| compound | space group | system | theory | remark | result |
|---|---|---|---|---|---|
| CuBiOTe | P4/nmm | uniaxially strained by +1.5% along [100], zero transverse strain | PBEsol | - | D(E) averaged from about 0.2 eV below to about 0.2 eV above EF 0.108 states/eV per atom; strain energy Es 1.727 meV per atom; σ_uniaxial (tensile > 0) 1.929 GPa |
| ScCu4Ga | Cmmm | - | r2SCAN+SOC | - | D(E) averaged from about 0.2 eV below to about 0.2 eV above EF 0.479 states/eV per atom |
| V2In | I4/mmm | uniaxially strained by +3% along [001], zero transverse strain | HISS | - | D(E) averaged from about 0.2 eV below to about 0.2 eV above EF 0.392 states/eV per atom; average band velocity magnitude at EF 6.173 10⁵ m/s; strain energy Es 8.862 meV per atom; σ_uniaxial (tensile > 0) 5.790 GPa |
| VZr2S3Se3 | P3m1 | - | optB88-vdW | - | D(E) averaged from about 0.2 eV below to about 0.2 eV above EF 0.281 states/eV per atom; electron spin polarization in an energy window around EF 73.27 %; maximum atom-resolved spin moment 1.255 μB |
| NbCo3S4 | P-43m | - | r²SCAN | not the ground state | D(E) averaged from about 0.2 eV below to about 0.2 eV above EF 0.371 states/eV per atom; electron spin polarization in an energy window around EF -100 %; maximum atom-resolved spin moment 2.011 μB |
| TiVGe | I4/mmm | - | PBEsol | - | D(E) averaged from about 0.2 eV below to about 0.2 eV above EF 0.565 states/eV per atom |
| Zr2Ti2PbP | I4mm | - | PBEsol | - | D(E) averaged from about 0.2 eV below to about 0.2 eV above EF 0.857 states/eV per atom; G_VRH 59.36 GPa; Young's modulus E in the Hill approximation 154.9 GPa; C11 169.3 GPa; C12 117.9 GPa; C13 99.55 GPa |
| ZrTiSi2 | Amm2 | - | r²SCAN | - | D(E) averaged from about 0.2 eV below to about 0.2 eV above EF 0.309 states/eV per atom; average band velocity magnitude at EF 3.921 10⁵ m/s; Drude plasma energy ħω_p averaged over directions 3.198 eV; ρ0λ averaged over transport directions 24.42 10⁻¹⁶ Ω m² |
| TaInSe2 | P-6m2 | - | PBEsol | - | D(E) averaged from about 0.2 eV below to about 0.2 eV above EF 0.393 states/eV per atom; average band velocity magnitude at EF 4.614 10⁵ m/s; Drude plasma energy ħω_p averaged over directions 3.367 eV; ħω_p,ab 3.576 eV; intraband plasma frequency ωp (E ∥ c) 2.901 eV; ρ0λ averaged over transport directions 24.64 10⁻¹⁶ Ω m² |
| ZrN | P-62m | +2.4% biaxial strain in (0001), no Poisson relaxation | HSE06 | - | D(E) averaged from about 0.2 eV below to about 0.2 eV above EF 0.606 states/eV per atom; strain energy Es 23.14 meV per atom; average in-plane stress (tensile positive) 11.23 GPa |
| body-centered cubic V | - | +0.75% axial strain in the [111] direction | AM05 | doubtful: the average over energy may be far from the value at the Fermi level itself, and can even change the other way | D(E) averaged from about 0.2 eV below to about 0.2 eV above EF 1.741 states/eV per atom |
| RbCu4S3 | P4/mmm | - | LDA | - | D(E) averaged from about 0.2 eV below to about 0.2 eV above EF 0.450 states/eV per atom |
| SnPbGe2Te6 | P312 | +0.5% biaxial strain in the (0001) plane | LDA | - | D(E) averaged from about 0.2 eV below to about 0.2 eV above EF 0.383 states/eV per atom; strain energy Es 0.339 meV per atom; average in-plane stress (tensile positive) 0.323 GPa |
| WNb | P42/mmc | at the lattice parameters of WMo | r2SCAN+SOC | - | D(E) averaged from about 0.2 eV below to about 0.2 eV above EF 0.850 states/eV per atom |
| Sc3AlSi2 | Immm | - | LDA | - | D(E) averaged from about 0.2 eV below to about 0.2 eV above EF 0.575 states/eV per atom; G_VRH 67.80 GPa; Young's modulus E in the Hill approximation 166.5 GPa; Voigt-Reuss-Hill Poisson ratio ν_VRH 0.228; longitudinal sound speed in the polycrystalline material 7.531 km s⁻¹; transverse elastic wave velocity in the polycrystal 4.470 km s⁻¹ |
| Ag3Sb | Pmmn | biaxially strained by +0.75% in the (010) plane | HISS+SOC | - | D(E) averaged from about 0.2 eV below to about 0.2 eV above EF 0.110 states/eV per atom; strain energy Es 0.707 meV per atom; average in-plane stress (tensile positive) 0.751 GPa |
| Sn3ZnSe4 | Amm2 | at the lattice parameters of Cd3ZnSe4 | vdW-DF2 | - | D(E) averaged from about 0.2 eV below to about 0.2 eV above EF 0.278 states/eV per atom |
| ReMoSSe3 | P3m1 | - | r2SCAN+D3(BJ) | - | D(E) averaged from about 0.2 eV below to about 0.2 eV above EF 0.574 states/eV per atom |
| VCo3 | Pm-3m | - | PBEsol | - | D(E) averaged from about 0.2 eV below to about 0.2 eV above EF 0.850 states/eV per atom; average band velocity magnitude at EF 2.802 10⁵ m/s |
| Ag3Cu | Pmm2 | - | SOGGA | - | D(E) averaged from about 0.2 eV below to about 0.2 eV above EF 0.303 states/eV per atom; average band velocity magnitude at EF 11.21 10⁵ m/s |
| ordered Ga1.5Al0.5NP | P3m1 | at the lattice parameters of Ga3AlN2As2 | optB88-vdW | - | D(E) averaged from about 0.2 eV below to about 0.2 eV above EF 0.094 states/eV per atom |
| NiTe | R-3m | +2% axial strain in the [1-100] direction | LDA | - | D(E) averaged from about 0.2 eV below to about 0.2 eV above EF 0.679 states/eV per atom; average band velocity magnitude at EF 5.055 10⁵ m/s; strain energy Es 1.652 meV per atom; σ_uniaxial (tensile > 0) 1.298 GPa |
| Mg4Zn3Ga | P4/mmm | - | PBEsol | - | D(E) averaged from about 0.2 eV below to about 0.2 eV above EF 0.329 states/eV per atom; C11 53.35 GPa; C12 44.31 GPa; C13 61.96 GPa; C33 39.54 GPa; C44 34.46 GPa |
| ZnPt2In | Pmm2 | - | r²SCAN | - | D(E) averaged from about 0.2 eV below to about 0.2 eV above EF 0.254 states/eV per atom; average band velocity magnitude at EF 11.24 10⁵ m/s |